{"formula": "PdSi(210) surface", "sg": "P2_13, #198", "xc": "DFT-r2SCAN", "surface energy γ [J/m²]": 0.41}
{"formula": "Ag8Zn4Sc3NbF28", "sg": "P1", "xc": "DFT-HSE06", "computed band gap E_g [eV]": 2.03}
{"formula": "Sc4C2S", "sg": "Cmcm, #63", "xc": "r2SCAN+rVV10", "elongation of the crystal's equilibrium form": 1.01, "flatness of the Wulff construction": 1.062, "Wulff area fraction of the main facet family [%]": 49, "area-weighted mean surface energy from the Wulff construction [J/m²]": 1.48, "5 nm particle formation energy [eV per atom]": -0.928, "sphericity of the Wulff shape": 0.89}
{"formula": "Cr15Ta16PoO88", "sg": "R3m", "xc": "r2SCAN+rVV10", "E_f [eV per atom]": -2.32}
{"formula": "α-Y2Si2O7", "xc": "an estimate of Ce³⁺'s light (r2SCAN+U ΔSCF and a learned potential's force constants)", "Ce(III) luminescence Stokes shift (est.) [eV]": 0.32, "estimated PL linewidth of each Ce(III) doublet component at room temperature [meV]": 227}
{"formula": "Pd3Sn4", "sg": "C2/m", "case": "interstitial O", "xc": "DFT-r2SCAN", "binding energy of a single interstitial O atom [eV]": 1.51, "relaxation volume Ω_rel of an interstitial oxygen atom [Å³]": 9.3, "change in total magnetization of the cell upon insertion of one O atom [μ_B]": 0.00}
{"formula": "ordered Mg0.75Zn0.25S", "sg": "Pmn2_1, #31", "xc": "DFT-r2SCAN", "electronic part of the relative permittivity at the r²SCAN level": 4.10}
{"formula": "UV2O6(10-11) surface", "sg": "P-31m, #162", "xc": "DFT-r2SCAN", "surface energy γ [J/m²]": 0.99}